First-principles data

crystal  system  method  remark  electronic free energy relative to AbBcBbA BcCaCcB stacking with 3×10¹³ electrons per cm² [meV per unit cell]
a parallel bilayer of WSi2N4 midway between AbBcBbA BcCaCcB and AbBcBbA CaAbAaC stacking  sites lettered from the bottom, anions in capitals, doped by two symmetric gates, carriers at 300 K, atoms held fixed  r2SCAN+rVV10  not checked against measurements  12.72